formula; space group; functional; result; lab value
ordered ZnTe0.5S0.5; Cm; DFT-r2SCAN; "theoretical density 5.08 g/cm3; energy relative to competing phases 50 meV/atom; cohesion energy 2.77 eV atom⁻¹"; -
Tc5Si3; Pbam; DFT-r2SCAN; "theoretical density 8.96 g/cm3; energy relative to competing phases 187 meV/atom; cohesion energy 5.93 eV atom⁻¹; DOS(EF) 0.89 per eV per atom"; Tc5Si3 (phase not stated): density = 8.968 g/cm³ (X-ray)
TaHfB4; P6/mmm; DFT-r2SCAN; "theoretical density 11.77 g/cm3; energy relative to competing phases 22 meV/atom; cohesion energy 7.39 eV atom⁻¹; DOS(EF) 0.21 per eV per atom"; -
ScOF; Pmn2_1; DFT-r2SCAN; "theoretical density 3.97 g/cm3; energy relative to competing phases 32 meV/atom; cohesion energy 6.63 eV atom⁻¹"; -
Ra2AuP; Fm-3m; DFT-r2SCAN; "theoretical density 8.52 g/cm3; energy relative to competing phases 29 meV/atom; cohesion energy 3.37 eV atom⁻¹"; -
NbTaAl2Na4O10; Pm; DFT-r2SCAN; "theoretical density 4.43 g/cm3; cohesion energy 5.81 eV atom⁻¹"; -
Rb6Sn2O7; P21; DFT-r2SCAN; "theoretical density 4.21 g/cm3; cohesion energy 3.71 eV atom⁻¹"; -
Rh4AgIn5; R-3m; DFT-r2SCAN; "theoretical density 10.31 g/cm3; energy relative to competing phases 22 meV/atom; cohesion energy 4.08 eV atom⁻¹; DOS(EF) 0.30 per eV per atom"; -
ullmannite-type IrSbSe; -; DFT-r2SCAN; "theoretical density 10.80 g/cm3; energy relative to competing phases -120 meV/atom; cohesion energy 4.61 eV atom⁻¹"; density = 11.04 g/cm³ (pyrite type, 298 K, ordered, X-ray density)
BiSr4O3; R-3m; r2SCAN+rVV10; "theoretical density 6.04 g/cm3; energy relative to competing phases 145 meV/atom; cohesion energy 4.75 eV atom⁻¹; DOS(EF) 0.16 per eV per atom"; -
Ni9MgGe2AsO16; R-3m; r2SCAN+U; "theoretical density 5.90 g/cm3; energy relative to competing phases 59 meV/atom; DOS(EF) 0.31 per eV per atom"; -
Hf4Zn4Cd2Ba7O21; Cmmm; DFT-r2SCAN; "theoretical density 6.86 g/cm3; energy relative to competing phases 120 meV/atom; cohesion energy 5.56 eV atom⁻¹"; -
Cs4Mg3Br4Cl6; Cmce; DFT-r2SCAN; "theoretical density 3.45 g/cm3; energy relative to competing phases 5 meV/atom; cohesion energy 3.37 eV atom⁻¹"; -
Hf3Ta7C6; R-3m; DFT-r2SCAN; "theoretical density 14.28 g/cm3; energy relative to competing phases 39 meV/atom; cohesion energy 8.31 eV atom⁻¹; DOS(EF) 0.25 per eV per atom"; -
Mo2WO6; Pbcn; r2SCAN+U; "theoretical density 7.44 g/cm3; energy relative to competing phases 21 meV/atom"; -
Ga2Zn; P-3m1; r2SCAN+rVV10; "theoretical density 6.82 g/cm3; cohesion energy 2.49 eV atom⁻¹; DOS(EF) 0.297 per eV per atom"; -